{"formula": "Sc9Al3N2", "sg": "P-3m1", "case": "neutral Sc vacancy (14-fold site), 28-atom cell, from the pure elements", "xc": "r2SCAN", "ΔE_f [eV]": 2.56}